DFT results

formula	symmetry	system	functional	⟨ε_⊥⟩ [%]
Rh3Zn2Sb	P-3m1	-0.8% uniaxial strain along [11-20]	r2SCAN	0.512
AuCaAs	P-6m2	+1.2% uniaxial strain along [1-100]	r2SCAN	-0.400